Formula	Space group	System	lab value	Method	Result
wurtzite GaP	P63mc	-	GaP (F-43m): shear modulus = 56.5 GPa, Poisson's ratio = 0.31 (single crystal); GaP (zincblende, F-43m): Young's modulus = 142.9 GPa (isotropic polycrystal average), Knoop hardness = 9.45 GPa	DFT-PBE	G_Hill 50.77 GPa; VRH Young's modulus 124.7 GPa; ΔE relative to the ZB phase 9.64 meV per atom; Poisson's ratio (Hill) 0.228; Vickers hardness predicted by an empirical model 7.667 GPa
gold monochloride	P4₂/ncm, no. 138	-	-	PET-MAD-S 1.6+D3(BJ) (machine-learned potential)	G_Hill 4.16 GPa; VRH Young's modulus 11.44 GPa; c11 21.56 GPa; c12 17.28 GPa; c13 12.07 GPa; c33 16.16 GPa
NaLiTa2O6	Fm-3m	at 2.5 GPa	-	PET-OMat-S (machine-learned potential)	G_Hill 108.3 GPa; VRH Young's modulus 276.5 GPa; c11 465.6 GPa; c12 76.62 GPa; c44 71.62 GPa; Poisson's ratio (Hill) 0.277
ScSbSeTe₂	R3m, no. 160	-	-	DFT (LDA)	G_Hill 29.19 GPa; VRH Young's modulus 72.29 GPa; c11 90.51 GPa; c12 25.24 GPa; c13 28.38 GPa; c33 71.22 GPa
Ga₃ScB₄O₁₂	R32, no. 155	-	-	MACE-MPA-0 (machine-learned potential)	G_Hill 65.15 GPa; VRH Young's modulus 173.7 GPa; c11 350.0 GPa; c12 179.9 GPa; c13 82.71 GPa; c33 234.8 GPa
PtPdCo2Ge4	Pm	-	-	PET-OMat-S (machine-learned potential)	G_Hill 54.11 GPa; VRH Young's modulus 143.8 GPa; Poisson's ratio (Hill) 0.329; aggregate compressional wave velocity V_P 4.660 km/s; transverse acoustic velocity v_T in polycrystalline form 2.352 km/s; Θ_D (elastic) 317.9 K
tantalum phosphide	P6̄m2, no. 187	-	-	PET-OMat-S (machine-learned potential)	G_Hill 126.2 GPa; VRH Young's modulus 312.1 GPa; c11 290.4 GPa; c12 123.4 GPa; c13 136.3 GPa; c33 439.2 GPa
NbZrHf₂O₈	R3m, no. 160	-	-	MACE-MPA-0 (machine-learned potential)	G_Hill 95.12 GPa; VRH Young's modulus 254.3 GPa; c11 386.6 GPa; c12 167.1 GPa; c13 226.6 GPa; c33 319.8 GPa
FeVSb	F4̄3m, no. 216	-	-	DFT-PBE	G_Hill 59.28 GPa; VRH Young's modulus 158.2 GPa; c11 281.4 GPa; c12 98.67 GPa; c44 44.06 GPa
AlGa₃InP₅	R3m, no. 160	-	-	PET-OMat-S (machine-learned potential)	G_Hill 43.56 GPa; VRH Young's modulus 108.9 GPa; c11 135.9 GPa; c12 42.91 GPa; c13 35.70 GPa; c33 153.2 GPa
AgCo₃	P6̄m2, no. 187	-	-	EAM (force field)	G_Hill 51.39 GPa; VRH Young's modulus 138.8 GPa; c11 224.0 GPa; c12 133.2 GPa; c13 105.1 GPa; c33 257.6 GPa
RuCo	Cmcm, no. 63	-	-	PET-OMat-S (machine-learned potential)	G_Hill 123.5 GPa; VRH Young's modulus 313.8 GPa; Poisson's ratio (Hill) 0.271; aggregate compressional wave velocity V_P 5.982 km/s; transverse acoustic velocity v_T in polycrystalline form 3.355 km/s; Θ_D (elastic) 484.1 K